Computed values

cyclo-CCCHCHCHCH adsorbed on Ir(211) by rev-vdW-DF2 -> shortest interfacial C–Ir bond, adsorbate C to surface Ir 2.03 angstrom, largest C-C bond length inside the adsorbate 1.44 angstrom